Compound & System & Theory & Remark & Segregation energy from the same defect in bulk NiSi2 (negative if bound) [eV] \\
\hline
diffusion of the Si self-interstitial along the coincidence interface of Si-terminated NiSi2(111) with N-terminated TiN(111) & matched at 7:12 surface cells, rotated by 10.9°, TiN strained by -2.8% and -2.8% & r²SCAN & this method missed its lab check; an idealized interface; the defect's lowest form includes an antisite, and might come apart & -4.10 \\
diffusion of the interstitial N along the Σ5 (310)[001] symmetric tilt grain boundary in fluorite NiSi2 & - & PBEsol & not checked against measurements & -1.76 \\